We ran r2SCAN on HSE06 geometries on a defect pair of substitutional Ta on the Hf site and substitutional Al on the Hf site in monoclinic HfO<sub>2</sub> (charge -1, spin 1/2, about C1 symmetry, nucleus: O with 1 Al at 2.10 Å, 2 Hf at 2.15 to 2.36 Å and 1 Ta at 2.23 Å, 2.23 Å from the atom with the most spin) and found that its ¹⁷O quadrupolar coupling constant C<sub>Q</sub> is 1.59 MHz and its local spin population from Voronoi analysis is 0.031 electrons.
When interstitial N in wurtzite ZnO (P63mc) (charge 0, spin 1/2, about Cs symmetry, nucleus: Zn with 1 N at 1.93 Å and 3 O at 1.96 to 1.97 Å, 1.93 Å from the atom with the most spin) is calculated with r2SCAN on HSE06 geometries, the ⁶⁷Zn quadrupolar coupling constant C<sub>Q</sub> is -11.3 MHz and the local spin population from Voronoi analysis is 0.005 electrons.
We ran r2SCAN+rVV10 with HSE06 band edges on Cu on Al's site in AlSb (F-43m) (remark: spin-orbit coupling matters here, and is left out; less sure for a partly filled d or f shell; this method missed its lab check) and found that its (-/2-) charge transition level above the VBM is 0.84 eV and its (-/2-) charge transition level below the CBM is 0.91 eV.
We ran DFT-HSE06 on substitutional vanadium on the In site in cubic In<sub>2</sub>O<sub>3</sub> (charge 0, spin 1, on the In site with 6 O at a mean 2.19 Å, about C2 symmetry, nucleus: In with 6 O at 2.13 to 2.24 Å, 3.82 Å from the atom with the most spin, mean of 2 alike) and found that its e²Qq/h of ¹¹⁵In is 140 MHz, its η<sub>EFG</sub> is 0.77, its local spin population from Voronoi analysis is 0.001 electrons, its s-projected spin magnetization within the atom's PAW sphere is 0.001 electrons and its N<sub>p</sub>↑ − N<sub>p</sub>↓ in the atom's PAW sphere is 0.001 electrons.
We ran DFT-HSE06 on a defect pair of an O vacancy and substitutional Sr on the Hf site in ZrHfO<sub>4</sub> (Pc) (polar orthorhombic phase, Hf and Zr in alternate (001) planes, charge -1, spin 1/2, on the O site with 2 Hf and 1 Zr at a mean 2.11 Å, about C1 symmetry, nucleus: O with 2 Hf at 2.03 to 2.23 Å and 1 Zr at 2.15 Å, 4.03 Å from the atom with the most spin) and found that its N<sub>p</sub>↑ − N<sub>p</sub>↓ in the atom's PAW sphere is 0.007 electrons.
When an O atom (neighbours Zn at 1.87 Å (which has 3 O), Zn at 1.94 Å (4 O), Zn at 1.94 Å (5 O); 3.26 Å from the defect) at an O vacancy holding one H (charge -1; as H on metal; the missing O was bonded to 2 In and 2 Zn; nearest metals Zn at 1.7 Å, Zn at 2.0 Å, In at 2.1 Å, In at 2.1 Å and In at 3.1 Å) in non-crystalline In–Ga–Zn oxide with [In]:[Ga]:[Zn] = 1:1:2 is calculated with DFT-r2SCAN (remark: not checked against measurements; a learned potential made the glass; it may ionize in a larger cell; metals trap two of the electrons, and in HSE06 such forms are almost never as stable as charge +1; without the cell's charged background, about 0.2 eV higher per unit of positive charge; with the core hole its sign may differ), the O 1s binding energy shift without final-state effects, relative to the O average in the defect-free film is -0.89 eV and the initial-state chemical shift of the O 1s XPS binding energy from the same atom's defect-free value is -0.89 eV.
We ran r2SCAN+rVV10 on the reaction Al(HCOO)2* + F* + HCOOH(g) → Al(HCOO)3* + HF(g) at a top Al atom (originally bonded to 6 F) on (01-12) surface of α-AlF<sub>3</sub> at its hexacoordinate site (lateral cell area of 1.92 nm²) (remark: not checked against measurements; a state may be metastable) and found that its energy of reaction for ligand uptake is 0.19 eV.
We ran rev-vdW-DF2 on the loss of one O atom from adsorbed IrO<sub>3</sub> to the Ir(100) surface, leaving IrO<sub>2</sub>* and O* (remark: this method puts whole depositions too far uphill) and found that its reaction energy relative to isolated adsorbed species, without coadsorbate interactions is -1.06 eV.
We ran RPBE//r2SCAN+rVV10 on the etch step (*Si)(*SiH)2Si(CH3) + HCl(g) → (*Si)(*SiH)SiCl(CH3) + *SiH2 (HCl breaking the Si-Si chain bond) on H/Si(110) at a coverage of one H on every top-layer Si atom (periodic slab with a lateral area of 1.25 nm²) (remark: not checked against measurements) and found that its energy of adsorption before reaction (negative = favourable) is 0.03 eV, its energy change on forming the product from the separated reactants is 1.74 eV and its energy change on forming the product from the separated reactants at the most favourable site identified is 1.50 eV.
When the reaction Ru(Me-amd)2(CO)2* → Ru(CH3NC(CH3)NCH2)(Me-amd)(CO)2* + H* on Ru(0001) precovered with 5.0 O per nm² (1.59 nm² cell, Me-amd: N,N'-dimethylacetamidinate) is calculated with harmonic transition-state theory on r2SCAN+rVV10//rev-vdW-DF2 (remark: the same calculation in rev-vdW-DF2 missed its lab check on clean surfaces' barriers; may be too fast, as any rise to the separated fragments isn't counted), the log10 k<sub>fwd</sub> (s⁻¹) at 200 °C is 8.7, the log10 k<sub>fwd</sub> (s⁻¹) at 300 °C is 9.4 and the log10 k<sub>fwd</sub> (s⁻¹) at 400 °C is 10.0.
When an MFM capacitor at V = 0 (film: Pca21 Hf<sub>0.5</sub>Zr<sub>0.5</sub>O<sub>2</sub> (001), both electrodes: W (110)) (8 cation planes thick, ordered alloy, bcc W strained to fit the film, abrupt single-domain model, polarization counted from cubic fluorite, with 1/2 O removed for each outermost cation at its top interface, at the top electrode) is calculated with r2SCAN+rVV10 (remark: this method missed its lab check; includes any change in the interface's bonding), the ferroelectric modulation of the electron barrier height (polarisation away from minus towards the electrode) is 0.39 eV and the effective screening length is 0.032 angstrom.
We ran RPBE on r2SCAN geometries on Ta on Si's site in IrSi (Pnma) (rich limits set by the pure elements or spontaneous vacancies, ignoring other compounds) (remark: not checked against measurements) and found that its Ta impurity formation energy in the Ir-rich limit, referenced to bulk Ta is -0.21 eV and its Ta impurity formation energy in the Si-rich limit, referenced to bulk Ta is 1.12 eV.
We ran HSE06 on r2SCAN geometries on a Ga atom (neighbours O at 1.81, 1.82 and 1.84 Å; H at 1.59 Å; nearest metal Ga at 3.04 Å; 1.59 Å from the defect) at an O vacancy holding two H (charge 0; as two H on metals; the missing O was bonded to 3 Ga; nearest metals Ga at 1.7 Å, Ga at 1.9 Å, Ga at 2.0 Å, Ga at 3.2 Å and Zn at 3.2 Å) in amorphous gallium-zinc oxide (5:1 Ga:Zn) (remark: such values missed their lab check; a learned potential made the glass; includes a lasting rearrangement of the glass) and found that its C_Q (e²qQ/h) of ⁷¹Ga is 13.3 MHz and its quadrupolar asymmetry is 0.79.
When the cleavage of the Ta–O bond by aqueous HF<sub>2</sub>⁻ in the TaO(OH)<sub>2</sub>-OTaO(OH)<sub>2</sub> cluster model of Ta<sub>2</sub>O<sub>5</sub> (1 M etchant, 3 more waters treated explicitly, bond from the metal to the incoming group forms first) is calculated with ωB97M-V/SMD//B3LYP-D4 (remark: this method missed its lab check; the metal has fewer neighbors than in many solids, so may react far more easily than its film; the metal may hold too few waters; ωB97M-V's barriers on metals are below measured ones; forms with a further bridge, which can be much lower, were left out), the gas-phase ΔE<sub>el</sub> part of the activation Gibbs energy at 25 °C is 65.6 kJ mol⁻¹, the implicit solvation contribution to the free energy barrier at 25 °C is -0.7 kJ mol⁻¹, the ZPE part of the Gibbs barrier (25 °C) is 0.2 kJ mol⁻¹, the thermal enthalpy contribution to ΔG‡ at 25 °C is -3.8 kJ mol⁻¹ and the −TΔ‡S (25 °C) is 7.5 kJ mol⁻¹.
When gaseous MnH(CO)3 (name: tricarbonylhydridomanganese) is calculated with binary-encounter-Bethe (BEB) theory on G0W0 levels//ωB97X-D3(BJ) (remark: not checked against measurements; a ground state's spin is unsure), the total ionization cross section at an incident electron energy of 8 eV is 0.0515 Å², the total ionization cross section at an incident electron energy of 10 eV is 0.383 Å², the total ionization cross section at an incident electron energy of 12 eV is 0.987 Å², the total ionization cross section at an incident electron energy of 15 eV is 1.86 Å², the total ionization cross section at an incident electron energy of 20 eV is 4.17 Å² and the total ionization cross section at an incident electron energy of 30 eV is 8.26 Å².
When the gas-phase protolysis AlH(CH3)2 + HN(CH3)2 → Al(N(CH3)2)(CH3)2 + H2 is calculated with PBE0-D3(BJ)//ωB97X-D3(BJ), the enthalpy change of the reaction at 298 K is -82.9 kJ mol⁻¹.
We ran DFT-HSE06 on V_O near the orthorhombic HfO<sub>2</sub>(100)/amorphous Al<sub>2</sub>O<sub>3</sub> interface (at a depth of 1.3 Å in amorphous Al<sub>2</sub>O<sub>3</sub> from interface 1, 3-fold coordinated by Al) (remark: one site in one model; includes a wider rearrangement of the stack; not converged with the cell's size; a lower structure may be missing; this method missed its lab check) and found that its (+2/0) charge transition level above the VBM of orthorhombic HfO<sub>2</sub> is 3.93 eV, its ε(+2/0) below the CBM of orthorhombic HfO<sub>2</sub> is 2.10 eV, its defect level (+2/0) above E<sub>V</sub> of a-Al<sub>2</sub>O<sub>3</sub> is 3.56 eV and its energy from the +2/0 transition level up to the amorphous Al<sub>2</sub>O<sub>3</sub> CBM is 1.88 eV.
We ran transition-state theory with Eckart tunneling on PBE0-D3(BJ)//ωB97X-D3(BJ) on the gas-phase conversion of W(OH)F₅ to W(OH)₂F₄ via protonolysis by H₂O with release of HF (remark: the same calculation in ωB97M-V missed its lab check on rates) and found that its log10 k<sub>HPL</sub> at 100 °C (k in cm³/molecule/s) is -23.8, its log10 k<sub>HPL</sub> at 200 °C (k in cm³/molecule/s) is -21.9, its log10 k<sub>HPL</sub> at 300 °C (k in cm³/molecule/s) is -20.6 and its log10 k<sub>HPL</sub> at 400 °C (k in cm³/molecule/s) is -19.7.
We ran r2SCAN with semicore states on an O atom (bonded to 4 Zn at 1.91 to 2.09 Å) in amorphous In-Zn oxide (In:Zn = 1:1) (defect-free, quenched sample 7) (remark: such values missed their lab check; a learned potential made the glass; the sign means little, as η is near 1) and found that its NQCC C_Q for ¹⁷O is -2.13 MHz.
When the reaction Hf(CH3O)(MeCp)2(CH3)(NH3)* → Hf(CH3O)(MeCp)2(CH3)* + NH3* on Hf/N-terminated HfN(100) is calculated with optB88-vdW//rev-vdW-DF2 (remark: this method puts whole depositions too far uphill), the reaction energy relative to isolated adsorbed species, without coadsorbate interactions is -0.16 eV.
When Al(N(CH3)2)2(EtCp) adsorbed on Al-terminated Ni2Al3(10-11) is calculated with detailed balance with unit sticking on r2SCAN+rVV10//rev-vdW-DF2 (remark: the same calculation in rev-vdW-DF2 missed its lab check on binding energies; an adsorbate's ring lies on the surface, and has nearly left its metal), the log10 of the desorption rate constant in s⁻¹ at 200 °C is -15.4, the log10 of the desorption rate constant in s⁻¹ at 300 °C is -8.8 and the log10 of the desorption rate constant in s⁻¹ at 400 °C is -4.3.
We ran HSE06 on r2SCAN+rVV10 geometries on t-Hf<sub>0.25</sub>Zr<sub>0.75</sub>O<sub>2</sub>:Ga (P42/nmc) with 12.5% Ga on the cation sublattice and 3.12% charge-compensating V_O on the O sublattice (σ = 0, single SQS configuration, Zr<sub>21</sub>Hf<sub>7</sub>Ga<sub>4</sub>O<sub>62</sub>) (remark: not checked against measurements; the tetragonal cell is distorted, and is tetragonal only on average) and found that its theoretical band gap (counting any defect levels) is 5.39 eV.
When an O atom (neighbours Zn at 1.88 Å (which has 4 O), Zn at 1.93 Å (4 O), In at 2.07 Å (5 O); 3.32 Å from the defect) at an O vacancy (charge 0; the missing O was bonded to 3 In; nearest metals In at 1.8 Å, In at 1.9 Å, In at 2.3 Å, Zn at 3.1 Å and Zn at 3.2 Å) in amorphous indium-zinc oxide (1:5 In:Zn) is calculated with LAK with a full core hole on r2SCAN geometries (remark: such values missed their lab check; a learned potential made the glass), the O K-edge NEXAFS onset shift referenced to the same atom without the defect is -0.54 eV and the O K-edge XAS centroid shift vs. the same atom in the defect-free structure is 0.15 eV.
We ran rev-vdW-DF2 on out-diffusion of O toward the Si/Ti-terminated C54 TiSi<sub>2</sub>(131) surface (axes a < b < c, the most weakly bound atom of an adsorbed layer of 9.5 O atoms/nm² (7 per cell), with the others left on the surface, from its most stable site 2.15 to 4.3 Å deep to that up to 2.15 Å deep) (remark: not checked against measurements; a lower route may have been missed; not the effective barrier, as the route passes a lower minimum that would trap the atom) and found that its transition-state energy relative to the initial state, excluding zero-point energy is 0.47 eV.
We ran DD-PBE0 on HSE06 geometries on a defect pair of substitutional N on the O site and substitutional Hf on the Zr site in monoclinic ZrO<sub>2</sub> (P2<sub>1</sub>/c) (charge 0, spin 1/2, on the O site with 3 Zr at a mean 2.09 Å, about C1 symmetry, nucleus: Zr with 6 O at 2.04 to 2.27 Å and 1 N at 2.20 Å, 2.2 Å from the atom with the most spin) (remark: this charge is never the stable one; the isotropic part is numerically unsure by about 3 MHz; the isotropic part lacks core polarization) and found that its isotropic ⁹¹Zr HFCC is 9.37 MHz.
We ran DFT-HSE06 on C_O with added H near the a-Al<sub>2</sub>O<sub>3</sub>/a-InGa<sub>3</sub>Zn<sub>2</sub>O<sub>8</sub> interface (at a depth of 1.8 Å in amorphous InGa<sub>3</sub>Zn<sub>2</sub>O<sub>8</sub> from interface 1) (remark: one site in one model; includes a wider rearrangement of the stack; an unsure charge correction; its depth differs with its charge; the passivant doesn't stay bonded at the defect; not checked against measurements) and found that its binding energy (positive if bound) relative to interstitial H 5.5 Å into the amorphous InGa<sub>3</sub>Zn<sub>2</sub>O<sub>8</sub>, Fermi level at the VBM of amorphous InGa<sub>3</sub>Zn<sub>2</sub>O<sub>8</sub> is -0.81 eV, its binding energy (positive if bound) relative to interstitial H 5.5 Å into the amorphous InGa<sub>3</sub>Zn<sub>2</sub>O<sub>8</sub>, Fermi level at mid-gap of amorphous InGa<sub>3</sub>Zn<sub>2</sub>O<sub>8</sub> is -0.81 eV and its H dissociation energy to interstitial H 5.5 Å into a-InGa<sub>3</sub>Zn<sub>2</sub>O<sub>8</sub>, E<sub>F</sub> at the CBM of a-InGa<sub>3</sub>Zn<sub>2</sub>O<sub>8</sub> is -0.81 eV.
When the transition state of the gas-phase protolysis Ni(CH2CHCH2)Cp + HN(CH3)2 → Ni(N(CH3)2)Cp + CH3CHCH2 (S = 1 pathway) is calculated with ωB97X-D3(BJ), the breaking Ni–C bond length is 2.25 angstrom, the Mayer bond order of the scissile nickel–carbon bond is 0.68, the breaking H–N bond length is 1.39 angstrom, the Mayer bond order of the scissile hydrogen–nitrogen bond is 0.29, the r_Ni–N (forming bond) is 1.96 angstrom and the forming-bond Ni-N Mayer BO is 0.60.
When an Al atom (in CH3Al; bonded to C, and to N of the surface) of the adsorbed product of the step AlMe2* → AlMe* + Me* (earlier: AlMe3 monomer dissociates at its bond to Me) on clean TiN(100) (θ = 0.86 nm⁻²) is calculated with RPBE ΔSCF on r2SCAN+rVV10 geometries (remark: its lab check passed, but had no case like this; the program warned about the relaxation's electronic state; its calibration, in a metal, may not carry over; the product may have lower forms), the Al 2p3/2 binding energy (referenced to the Fermi level, calibrated to one measured line) is 72.36 eV.
We ran RPBE//r2SCAN+rVV10 on the etch step (*N)2(*NH)Si(OH) + H2O(g) → (*N)2Si(OH)2···*NH2 (H2O adding across the Si-N back bond (to *NH)) on a-Si<sub>3</sub>N<sub>4</sub> with 4.3 NH<sub>2</sub>/nm² and 4.3 NH/nm² (Si bound before reaction to one O (1.64 Å) and three N (1.71, 1.79 and 1.86 Å), 1.16 nm² in-plane cell) (remark: r2SCAN+rVV10 missed its lab check on barriers; its edge-sharing tetrahedra may be unusually reactive; one patch of a glass that a learned potential made; one site of one small amorphous model; other bonds change too; the surface is metastable, as it has a lower form) and found that its activation barrier relative to the adsorbed reactants is 2.06 eV, its energy of the transition state with respect to the infinitely separated reactants is 1.83 eV and its E<sub>a</sub>,rev is 2.45 eV.
We ran DFT-r2SCAN on a vacancy of Ca next to interstitial H in CaF2 (Fm-3m) (charge -1, C2v symmetry, local vibrational mode: the highest of 4, a bend or wag of H across its bonds to F and F) and found that its H→D isotope shift of the defect's harmonic vibrational frequency is -396.8 cm-1 and its harmonic H/D frequency ratio with the defect's H replaced by D is 1.387.
When α-quartz SiO<sub>2</sub>(0001), first with 9.7 F per nm², then with 1.4 HF per nm² adsorbed on top (lateral cell area of 1.44 nm²) is calculated with r2SCAN+rVV10 (remark: a rebuilt layer, which a real surface needn't reach), the mean q<sub>Bader</sub>(O) before modification, lifted surface O bonded to 2 added H atoms is -1.68 e and the average Bader atomic charge after the modification, for lifted surface O bonded to 2 of the added H is -1.16 e.
When a Cl atom (bonded to 3 Ta of the surface) of reacted AlMe2Cl (split into C2H5Al (on Ta), H (on Ta) and Cl (on Ta)) on bare Ta(110) (coverage 0.81 per nm²) is calculated with RPBE ΔSCF on r2SCAN+rVV10 geometries (remark: not checked against measurements; other products may be lower), the core-level Cl 2p3/2 binding-energy shift (relative to Cl bonded to Al in gaseous AlMe2Cl, after adding the adsorbate-free surface's work function) is -0.87 eV.